compound & functional & remark & result \\
\hline
film of crystalline TiW on amorphous Al$_2$O$_3$ & r²SCAN & a learned potential made the glass & vacuum work function of the separated metal slab 4.522 eV; ideal work of separation with unrelaxed surfaces 3.854 J/m^2 \\
P42/mnm Ti2N(111) on P-3m1 SrMg2Sb2(10-11) & r²SCAN+rVV10 & - & shortest nearest-neighbor distance across the interface 2.16 Å; interface dipole potential 1.54 eV \\